{"formula": "MgZn₄O₅", "sg": "Cm, No. 8", "xc": "MACE-MPA-0 (machine-learned potential)", "bulk elastic modulus [GPa]": 127}
{"formula": "RuPd₂NiGe₂", "sg": "P4̄m2, No. 115", "xc": "MACE-MPA-0 (machine-learned potential)", "bulk elastic modulus [GPa]": 148}
{"formula": "Al3PAs2", "sg": "I-4m2", "xc": "DFT-PBEsol", "bulk elastic modulus [GPa]": 77}
{"formula": "InGaAlAs₃", "sg": "P3m1, No. 156", "xc": "DFT-PBE", "bulk elastic modulus [GPa]": 55}
{"formula": "YInGa₂Al₂N₆", "sg": "Cm, No. 8", "xc": "SevenNet-0 (machine-learned potential)", "bulk elastic modulus [GPa]": 148}
{"formula": "SnSiGeO6", "sg": "P1", "xc": "rigid-ion Morse (force field)", "bulk elastic modulus [GPa]": 13}
{"formula": "YScInN₃", "sg": "P3m1, No. 156", "xc": "DFT-PBE", "bulk elastic modulus [GPa]": 169}
{"formula": "Mg₂Zn₃O₅", "sg": "R3m, No. 160", "xc": "MACE-MPA-0 (machine-learned potential)", "bulk elastic modulus [GPa]": 124}
{"formula": "MgZnGeO₄", "sg": "Imma, No. 74", "xc": "SevenNet-0 (machine-learned potential)", "bulk elastic modulus [GPa]": 164}
{"formula": "Li2AuNiO4", "sg": "I-4m2", "xc": "MACE-MPA-0 (machine-learned potential)", "bulk elastic modulus [GPa]": 114}
{"formula": "VCoSi", "sg": "F4̄3m, No. 216", "xc": "DFT-PBE", "bulk elastic modulus [GPa]": 193}
{"formula": "HgZn₃S₂Te₂", "sg": "Cm, No. 8", "xc": "DFT-PBEsol", "bulk elastic modulus [GPa]": 55}
{"formula": "W₂P₃N", "sg": "Cm, No. 8", "xc": "DFT-r2SCAN", "bulk elastic modulus [GPa]": 196}
{"formula": "Zr₂Hf₂CN₃", "sg": "I4/mmm, No. 139", "xc": "PET-OMAD-S (machine-learned potential)", "bulk elastic modulus [GPa]": 243}
{"formula": "zinc blende ZnTe", "xc": "RPBE", "bulk elastic modulus [GPa]": 44, "measured": "bulk modulus = 51 GPa (zincblende)"}
{"formula": "Ru₂GeSi", "sg": "P2₁, No. 4", "xc": "DFT-PBEsol", "bulk elastic modulus [GPa]": 212}
{"formula": "Si₅Ge₄Sn", "sg": "Imm2, No. 44", "xc": "PET-OMAD-S (machine-learned potential)", "bulk elastic modulus [GPa]": 72}
{"formula": "TaNb₄N₅", "sg": "P6̄m2, No. 187", "xc": "DFT-PBEsol", "bulk elastic modulus [GPa]": 343}
{"formula": "cubic diamond (C)", "xc": "DFT-r2SCAN", "bulk elastic modulus [GPa]": 451, "measured": "bulk modulus = 443 GPa (diamond, polycrystal, CVD diamond)"}
{"formula": "AlSb", "sg": "F-43m", "xc": "MACE-MPA-0 (machine-learned potential)", "bulk elastic modulus [GPa]": 54, "measured": "bulk modulus = 58.1 GPa"}
{"formula": "TaWCN", "sg": "Cm, No. 8", "xc": "MACE-MPA-0 (machine-learned potential)", "bulk elastic modulus [GPa]": 361}
{"formula": "NbMnGe₄", "sg": "C2/m, No. 12", "xc": "MACE-MPA-0 (machine-learned potential)", "bulk elastic modulus [GPa]": 91}
{"formula": "ScAl₂InN₄", "sg": "Pmmm, No. 47", "xc": "MACE-MPA-0+D3(BJ) (machine-learned potential)", "bulk elastic modulus [GPa]": 246}
{"formula": "CsPbBr₂Cl", "sg": "P4/mmm, No. 123", "xc": "DFT-PBE", "bulk elastic modulus [GPa]": 20}
{"formula": "TiRuNiAl", "sg": "P4mm", "xc": "DFT-PBEsol", "bulk elastic modulus [GPa]": 199}
{"formula": "Ga₂AlP₂As", "sg": "Cm, No. 8", "xc": "DFT-PBEsol", "bulk elastic modulus [GPa]": 80}
{"formula": "Ga₃PAsSb", "sg": "P3m1, No. 156", "xc": "SevenNet-l3i5 (machine-learned potential)", "bulk elastic modulus [GPa]": 60}
{"formula": "Mg3Zn2O5", "sg": "C2/m", "xc": "DFT-PBE", "bulk elastic modulus [GPa]": 157}
{"formula": "Pb₆S₅Se", "sg": "C2/m, No. 12", "xc": "MACE-MPA-0 (machine-learned potential)", "bulk elastic modulus [GPa]": 49}
{"formula": "Al₆AsP₂Sb₃", "sg": "Cm, No. 8", "xc": "PET-MAD-S 1.6+D3(BJ) (machine-learned potential)", "bulk elastic modulus [GPa]": 63}
{"formula": "Cd₂STe", "sg": "Pmn2₁, No. 31", "xc": "Stillinger-Weber (force field)", "bulk elastic modulus [GPa]": 50}
{"formula": "Ni3Al4", "sg": "C2/m", "xc": "DFT-PBEsol", "bulk elastic modulus [GPa]": 153}